Computed values

Lu$_2$CoGa$_8$ [P4/mmm]; r²SCAN; permittivity at 633 nm (ε1) -2.1; permittivity at 633 nm (ε2) 34